Computed values

two H at a single O vacancy site in amorphous Ga Zn oxide with Ga and Zn in the atomic ratio 5:1 by HSE06 (relaxed in HSE06) (remark: a learned potential made the glass; not checked against measurements) -> standard deviation across sites of the lowest single-step barrier for H2 formation from two metal-bound H atoms in charge state 0 0.22 eV
abstraction Nb(CH3)3Cl2(g) + CH3(g) → Nb(CH2)(CH3)2Cl2(g) + CH4(g) by PBE0-D3(BJ)//ωB97X-D3(BJ) (remark: the same calculation in ωB97M-V missed its lab check on transition metals' reaction enthalpies; a species has a lower, rearranged form) -> ΔH_r(T = 298 K) -35.3 kJ/mol